F2 O1 Ti1 in C222$_{1}$, #20 by r2SCAN+rVV10 (remark: without LO-TO splitting) => highest zone-center phonon 945 cm⁻¹
Ag1 Cu1 In2 Se4 in I$\bar{4}$2m, #121, evaluated at temperature T = 300 K by r2SCAN+rVV10 => cubic forces at classical thermal displacements percent of harmonic 24, four phonon percent of heat carrying phonons scattering 36, tunnelling percent of conductivity 6
Bi3 In1 Se6 in R3m, #160 by r2SCAN+SOC (remark: The undoped crystal's own electrons and holes change the coefficient by 10 μV/K or more up to 10¹⁸ per cm³ at 300 K, up to 10¹⁹ at 600 K and up to 10²⁰ at 900 K, and the second set's often at heavier doping and lower temperature too. Those values, of which some even have their sign reversed, hang on the gap, and on giving electrons and holes the same relaxation time. r2SCAN usually makes a gap too narrow. HSE06 gives these bands a gap of 0.30 eV) => undoped Seebeck coefficient with scattering by density of states (300 K) -242 μV/K, undoped Seebeck coefficient with scattering by density of states (600 K) -181 μV/K, undoped Seebeck coefficient with scattering by density of states (900 K) -155 μV/K
Al2 Ge2 Sr3 in Immm, #71 by HSE06+SOC => undoped Seebeck coefficient (c, 300 K) -10 μV/K, undoped Seebeck coefficient (c, 600 K) -23 μV/K, undoped Seebeck coefficient (c, 900 K) -39 μV/K
Ca3 Cu2 Mg2 Sb4 in P$\bar{3}$m1, #164 by r2SCAN+rVV10 => vibrational free energy (50 K) 27 meV/atom, vibrational free energy (100 K) 22 meV/atom, vibrational free energy (200 K) 0.0 meV/atom, vibrational free energy (298 K) -34 meV/atom, vibrational free energy (600 K) -179 meV/atom, vibrational free energy (1000 K) -431 meV/atom
Ba3Se4I2 in C2/c, at 300 K by r2SCAN+rVV10 => lattice thermal conductivity 0.68 W/(m K), isotopically pure lattice thermal conductivity 0.68 W/(m K), lattice thermal conductivity in 100 nm grains 0.56 W/(m K), lattice thermal diffusivity 0.60 mm²/s, isochoric heat capacity 1.13 MJ/(m³ K), heat capacity weighted anharmonic linewidth percent of frequency 3.8
GeSe in R-3m, holes by r2SCAN+SOC (remark: The undoped crystal's own electrons and holes change the coefficient by 10 μV/K or more up to 10¹⁹ per cm³ at 300 K, up to 10²⁰ at 600 K and up to 10²⁰ at 900 K, and the second set's often at heavier doping and lower temperature too. Those values, of which some even have their sign reversed, hang on the gap, and on giving electrons and holes the same relaxation time. r2SCAN usually makes a gap too narrow. HSE06 gives these bands a gap of 0.23 eV) => highest power factor over relaxation time (with a coefficient of at least 100 microvolt per K, 900 K) 22 ×10¹⁰ W/(m K² s)
MgB2C2 in Pnnm by r2SCAN+SOC => undoped Seebeck coefficient with scattering by density of states (900 K) 220 μV/K
ordered Ga$_{0.5}$Al$_{0.5}$Te$_{0.5}$S$_{0.5}$ in P3m1, #156 by r2SCAN and r2SCAN+rVV10 => highest polar longitudinal frequency 413 cm-1
SiSeS in P21/c, at 600 K by r2SCAN+rVV10 => frequency below which heat is carried (50%) 44 cm-1, frequency below which heat is carried (90%) 197 cm-1
In4 S4 Si1 in Cc, #9 by r2SCAN+rVV10 and r2SCAN => electron Frohlich coupling 1.63, electron polaron binding 30 meV, electron polaron mass 1.1 m_e, hole Frohlich coupling 1.60, hole polaron binding 29 meV, hole polaron mass 0.97 m_e
C3 Ga1 V4 in P6$_{3}$/mmc, #194 by r2SCAN => nearest neighbours (V–C) 1.99 Å, nearest neighbours (V–Ga) 2.70 Å
Ag2 Be1 S4 Sn1 in I$\bar{4}$, #82, holes by r2SCAN+SOC => Seebeck coefficient at 600 K (doping 1e+18 per cm³) 774 μV/K, Seebeck coefficient at 600 K (doping 1e+19 per cm³) 575 μV/K, Seebeck coefficient at 600 K (doping 1e+20 per cm³) 378 μV/K, Seebeck coefficient at 600 K (doping 1e+21 per cm³) 185 μV/K
sarcopside-type Ni$_{3}$(PO$_{4}$)$_{2}$ in P2$_{1}$/c, #14 by r2SCAN+U => highest mode slope 3.1 cm-1/GPa, highest mode Gruneisen parameter 0.30, least Gruneisen parameter of modes from 50 cm-1 0.15, bulk modulus 109 GPa
Sr2SnO2S2 in C2/m by r2SCAN => strongest infrared line 163 cm-1, strongest infrared line's intensity 949 km/mol, total infrared intensity 3979 km/mol, highest polar longitudinal frequency 672 cm-1
As1 S3 Y1 in Ama2, #40, evaluated at temperature T = 300 K by r2SCAN+rVV10 => lattice thermal conductivity within one 100 nm grain (a) 1.1 W/(m K), lattice thermal conductivity within one 100 nm grain (b) 1.1 W/(m K), lattice thermal conductivity within one 100 nm grain (c) 0.82 W/(m K)